With Boltzmann transport at a constant relaxation time (r2SCAN's bands fitted to HSE06's, with spin-orbit coupling), we obtain for ZnAlAsS (space group R3m, No. 160) (temperature: 900, bands: hse06, doping: 20) a Seebeck coefficient with 10²⁰ electrons per cm³ at 900 K from the bands alone of -135 μV/K, a conductivity mass with 10²⁰ electrons per cm³ at 900 K of 0.29 mₑ, a complexity factor with 10²⁰ electrons per cm³ at 900 K of 1.5, a peak power factor with electrons at 900 K for 10 fs of 37.2 μW/(cm K²), a peak power factor with electrons at 900 K for 10 fs along the best axis of 41.2 μW/(cm K²) and a ratio of the best axis's peak power factor with electrons at 900 K to the worst axis's at that doping of 1.4.
With Boltzmann transport at a constant relaxation time (r2SCAN's bands fitted to HSE06's, with spin-orbit coupling), we obtain for Ga₄SnSb₂Te (space group I4̄2m, No. 121) (temperature: 900, bands: hse06, doping: 20) a Seebeck coefficient with 10²⁰ electrons per cm³ at 900 K from the bands alone of -189 μV/K, a conductivity mass with 10²⁰ electrons per cm³ at 900 K of 0.17 mₑ, a complexity factor with 10²⁰ electrons per cm³ at 900 K of 6.9, a peak power factor with electrons at 900 K for 10 fs of 74.1 μW/(cm K²), a peak power factor with electrons at 900 K for 10 fs along the best axis of 76.6 μW/(cm K²) and a ratio of the best axis's peak power factor with electrons at 900 K to the worst axis's at that doping of 1.1.